Computed values

Crystal  Space group  System  observed  Method  Valence band maximum below the vacuum level [eV]
(110) Co2Mn3O8 surface  Pmn21, #31  outermost layer O, subsurface Mn (out of MnO), O (out of MnO2), MnO (out of MnO2), O (out of MnO), O and MnO, from the bulk band edges  -  HSE06  7.0
Mg2C3 (magnesium sesquicarbide)  Pnnm, #58  (001) face, outermost layer Mg2C3, subsurface Mg2C3, from the bulk band edges  -  HSE06  4.6
(10-11) Sr3(BO3)P surface  P63/mmc, #194  outermost layer half a plane of P, subsurface Sr, from the bulk band edges  -  r²SCAN  3.0
(1-11) NaP15 surface  P-1, #2  outermost layer 3 P, subsurface 3 P and 3 P, from the bulk band edges  -  r2SCAN+rVV10  5.6
halite (sodium chloride)  -  (110) face, outermost layer half a plane of NaCl, subsurface NaCl, from the bulk band edges  NaCl (Fm-3m): ionisation energy = 8.54 eV (photoelectric threshold)  HSE06  7.6
(120) wurtz-stannite Cu2CdSiSe4 surface  -  outermost layer CuSe, subsurface CdSe and Se, from the bulk band edges  -  r²SCAN  4.8
(010) KCa(NH2)3 surface  P21/c, #14  outermost layer H, subsurface KNH3, from the bulk band edges  -  r²SCAN  3.7
(10-10) w-boron nitride surface  P63mc, #186  outermost layer BN, subsurface BN, from the bulk band edges  -  r²SCAN  6.5